DFT results

formula; space group; system; expt.; theory; remark; surface energy per unit area [J m-2]
hcp copper(0001) surface; P6_3/mmc; 12.6-Å-thick slab; Cu (Fm-3m): mean surface energy 1.7 J/m² (solid-vapor); vdW-DF-cx; doubtful: it includes the strain energy of another functional's geometry; 1.7